First-principles data

According to mBJ, Al1 Ga3 P2 Sb2 [Cmm2] has a calculated smallest direct gap of 1.037 eV.

At the SevenNet-0 (machine-learned potential) level, VRh2 [Cmcm] shows a G_Hill of 41.60 GPa, a polycrystalline Young's modulus (Hill) of 118.1 GPa, a Voigt-Reuss-Hill Poisson ratio ν_VRH of 0.420, a longitudinal wave velocity of the polycrystalline aggregate of 5.409 km/s, a polycrystalline shear wave velocity of 2.012 km/s and a ΘD (elastic) of 283.3 K.

According to r²SCAN+SOC, Al2 B3 N1 P4 [R3m] has a density of states within about 0.2 eV of the Fermi energy of 0.052 states/eV per atom.

According to r²SCAN, Cu1 In3 Mg3 Ni2 [P-62m] has a calculated band gap of 0.00 eV.

According to r²SCAN, Co2 La2 Ni1 Rh1 [C2/m] (remark: doubtful: it relaxed to a cell whose proportions differ from the given one's by over 8%) has a formation energy per atom of -0.24 eV per atom.

According to r²SCAN, Ag1 In1 Zr2 [Pmm2] has an average volume per atom of 21.0 Å³ per atom.

According to PET-MAD-S 1.6 (machine-learned potential), β-MoB₂ has a lowest optical phonon frequency at Γ (imaginary shown as negative) of 182.4 1/cm.

According to GGA-PBEsol, Li2 Na1 Nb1 Se4 [I-42m] has a harmonic average of the effective mass of holes over crystal directions of 0.514 m0.

At the GGA-PBEsol level, Ga4 N1 P3 [Pmm2] shows a density of states within about 0.2 eV of the Fermi energy of 0.015 states/eV per atom.

According to GGA-PBEsol, Co3 Fe1 [R-3m] has an average volume per atom of 10.6 Å³ per atom.

According to r²SCAN, Ag1 Al1 Se2 [P3m1] (+0.5% uniaxial strain along [1-100]) (remark: without LO-TO splitting) has a highest Γ-point phonon frequency of 362 1/cm.

According to LDA, Au1 Nb4 [Fmmm] has a density of states within about 0.2 eV of the Fermi energy of 0.913 states/eV per atom.

According to PET-OMAD-S (machine-learned potential), Bi1 Cd1 In1 Te1 [R3m] has a bulk modulus B0 of 34 GPa.

At the HSE06 level, Rh1 V1 [Cmmm] shows a density of states within about 0.2 eV of the Fermi energy of 0.268 states/eV per atom and a mean Fermi velocity ⟨vF⟩ of 4.700 10⁵ m/s.

According to GW (G0W0@r²SCAN), HfZr2GeO8 [Cmm2] has a calculated band gap of 4.20 eV.

According to vdW-DF3-opt1, Ag1 Au1 Ba1 F6 [C2] (+2.25% shear strain between [001] and [010]) has a total energy per atom referenced to zero strain of 0.040 meV/atom and a tangential stress of 0.044 GPa.

According to GGA-PBEsol, RuAuF6 [R-3] (remark: not the ground state) has a net spin moment of 0.37 μB/atom.

According to GGA-PBEsol, SrPdP [I41md] (-1.5% uniaxial strain along [100]) has a lowest optical phonon frequency at Γ (imaginary shown as negative) of 103.2 1/cm.

According to GGA-PBEsol, As1 In2 P1 [P3m1] (+1.2% biaxial strain in the (0001) plane) (remark: without LO-TO splitting) has a highest Γ-point phonon frequency of 316 1/cm.

According to HSE06, Hf4AlP [I422] has a calculated band gap of 0.00 eV.

According to LDA, Ba3 Sr1 [P4/mmm] has an average volume per atom of 52.4 Å³ per atom.

At the r²SCAN+rVV10 level, O8 Pb1 Sn5 [P-1] shows a harmonic average of the effective mass of holes over crystal directions of 0.878 m0, a highest Γ-point phonon frequency of the simulation cell of 687.0 1/cm and a formation energy referenced to the P21/c phases of Sn₃O₄ and Pb₃O₄ of 108.4 meV/atom.

According to r²SCAN, Al2 Ga5 In1 Sb8 [R3m] has a formation energy per atom of -0.23 eV per atom.

According to r²SCAN-L, Hf1 Ni2 Si8 Ti1 [P2/m] (remark: doubtful: it includes the strain energy of another functional's geometry) has a formation energy referenced to the R-3m phases of TiNiSi₄ and HfNiSi₄ of 6.452 meV/atom.